Simulation summary

At the HSE06+D3 level, yellow-phase SnCsI3 shows a formation energy from the elements of -1.1 eV atom⁻¹.